Task: estimate the r2SCAN meta-GGA result for monoclinic MgMn5Se6 (C2/m).
Answer: √⟨u_a²⟩ of Mg at 298 K 0.109 Å, Mg rms displacement from equilibrium along b, ⟨u_b²⟩^(1/2), at 298 K 0.109 Å, r.m.s. amplitude of thermal vibration of Mg along the c-axis at T = 298 K 0.109 Å, √⟨u_a²⟩ of Mn at 298 K 0.112 Å, Mn rms displacement from equilibrium along b, ⟨u_b²⟩^(1/2), at 298 K 0.115 Å and r.m.s. amplitude of thermal vibration of Mn along the c-axis at T = 298 K 0.113 Å

Task: estimate the r2SCAN with spin–orbit coupling result for mobile holes (h⁺) in rhombohedral SrBi2ZrO6 (R3) (remark: The holes are so heavy that they may hop rather than move in bands, which the calculation assumes).
Answer: Seebeck coefficient S at room temperature and doping concentration 1e+18 cm⁻³ 768 μV/K, Seebeck coefficient S at room temperature and doping concentration 1e+19 cm⁻³ 569 μV/K, Seebeck coefficient S at room temperature and doping concentration 1e+20 cm⁻³ 371 μV/K and Seebeck coefficient S at room temperature and doping concentration 1e+21 cm⁻³ 171 μV/K

Q: What does r2SCAN+U give for cubic In2V2O7 (Fd-3m)?
A: The ΔEf is -2.2 eV atom⁻¹.

Task: estimate the r2SCAN+rVV10 result for monoclinic Cs3Sr2USe6 (C2/m) (T = 600 K).
Answer: phonon frequency at 50% of cumulative κ_lat (grain size 100 nm) 33 1/cm and phonon frequency at 90% of cumulative κ_lat (grain size 100 nm) 92 1/cm

Q: What does r2SCAN with spin–orbit coupling give for mobile holes (h⁺) in hexagonal YMgIn (P-62m) (remark: The undoped crystal's own electrons and holes change the coefficient by 10 μV/K or more up to 10²⁰ per cm³ at 300 K, up to 10²¹ at 600 K and up to 10²¹ at 900 K, and the second set's often at heavier doping and lower temperature too. Those values, of which some even have their sign reversed, hang on the overlap, and on giving electrons and holes the same relaxation time. r2SCAN can close a real gap. HSE06 gives these bands no gap)?
A: The Seebeck coefficient S at T = 600 K and doping concentration 1e+18 cm⁻³ is -24 μV/K, the Seebeck coefficient S at T = 600 K and doping concentration 1e+19 cm⁻³ is -24 μV/K, the Seebeck coefficient S at T = 600 K and doping concentration 1e+20 cm⁻³ is -22 μV/K and the Seebeck coefficient S at T = 600 K and doping concentration 1e+21 cm⁻³ is 40 μV/K.

Q: What does HSE06 hybrid DFT give for α-PtO2 (P-3m1)?
A: The high-frequency relative permittivity is 6.97, the refractive index n is 2.64, the double refraction is 1.121, the normal-incidence reflectivity from ε∞ is 0.203 and the electronic contribution to the polarizability is 5.40 Å³ per formula unit.

Q: What does HSE06 with spin–orbit coupling give for n-type carriers in cubic NaBa2ReO6 (Fm-3m)?
A: The Seebeck coefficient S at room temperature and doping concentration 1e+18 cm⁻³ is -601 μV/K, the Seebeck coefficient S at room temperature and doping concentration 1e+19 cm⁻³ is -404 μV/K, the Seebeck coefficient S at room temperature and doping concentration 1e+20 cm⁻³ is -213 μV/K and the Seebeck coefficient S at room temperature and doping concentration 1e+21 cm⁻³ is -70 μV/K.

Task: estimate the r2SCAN meta-GGA result for orthorhombic Cd2BeO3 (Cmc21) (T = 300 K).
Answer: median mean free path Λ of thermal energy carriers 74 nm, median group speed of heat-conducting phonon modes 2.4 km s⁻¹ and median τ of heat-carrying phonons 22 ps

Q: What does PBEsol with spin–orbit coupling give for LaAuIn (P-62m)?
A: The superconducting transition temperature for μ* = 0.10 is 0.00 K and the superconducting transition temperature for μ* = 0.16 is 0.00 K.

Q: What does r2SCAN with spin–orbit coupling give for rhombohedral ScInSe2 (R-3m) (remark: The undoped crystal's own electrons and holes change the coefficient by 10 μV/K or more up to 10¹⁹ per cm³ at 600 K and up to 10¹⁹ at 900 K, and the second set's often at heavier doping and lower temperature too. Those values hang on the gap, and on giving electrons and holes the same relaxation time. r2SCAN usually makes a gap too narrow. HSE06 gives these bands a gap of 0.44 eV)?
A: The undoped thermopower S at room temperature with relaxation time inversely proportional to the DOS is 404 μV/K, the undoped thermopower S at 600 K with relaxation time inversely proportional to the DOS is 211 μV/K and the undoped thermopower S at 900 K with relaxation time inversely proportional to the DOS is 152 μV/K.

Q: What does r2SCAN with spin–orbit coupling give for mobile holes (h⁺) in hexagonal Sr3GaN3 (P63/m) (remark: The undoped crystal's own electrons and holes change the coefficient by 10 μV/K or more up to 10¹⁹ per cm³ at 900 K, and the second set's often at heavier doping and lower temperature too. Those values, of which some even have their sign reversed, hang on the gap, and on giving electrons and holes the same relaxation time. r2SCAN usually makes a gap too narrow. HSE06 gives these bands a gap of 1.43 eV)?
A: The (S²σ/τ)_max at room temperature is 23 ×10¹⁰ W/(m K² s), the (S²σ/τ)_max at T = 600 K is 38 ×10¹⁰ W/(m K² s) and the (S²σ/τ)_max at T = 900 K is 48 ×10¹⁰ W/(m K² s).

Q: What does r2SCAN meta-GGA give for SrMg(SO4)2 (R-3) (at 300 K)?
A: The median mean free path Λ of thermal energy carriers is 7.0 nm, the median group speed of heat-conducting phonon modes is 2.7 km s⁻¹ and the median τ of heat-carrying phonons is 2.6 ps.